formula & system & method & remark & charge state stable for all Fermi levels in the Si band gap [e] \\
\hline
Si4O5N2 on Si(001) & Si dangling bond (backed by three Si, a model of the Pb1 centre) with added H near the interface, 1.1 Å into the Si from interface 2 & HSE06 & one site in one model; shallow levels aren't counted; a lower structure may be missing & 0.00 \\
Si dangling bond (backed by three O) with added NH2 near the interface of SiO2 on Si(001) & 3.1 Å into the amorphous SiO2 from interface 1 & HSE06 & one site in one model; shallow levels aren't counted; a lower structure may be missing & 0.00 \\
Si dangling bond (backed by three Si) with added NH2 near the interface of HfO2 on Si(001) & 0.6 Å into the Si from interface 1, the upper (001) face of Si against HfO2 & HSE06 & one site in one model; shallow levels aren't counted; a lower structure may be missing; the passivant also bonds to other atoms & 0.00 \\
an N dangling bond (backed by two Si) with added H near the interface of Si3N4 on Si(001) & 3.4 Å into the amorphous Si3N4 from interface 1 & r2SCAN & one site in one model; shallow levels aren't counted; a lower structure may be missing & 0.00 \\
Si dangling bond (backed by two Si and one O) with Sb in place of the Si near the interface of HfO2/SiO2 on Si(001) & 0.6 Å into the Si from interface 1, the upper (001) face of Si against SiO2 & r2SCAN & one site in one model; shallow levels aren't counted & 0.00 \\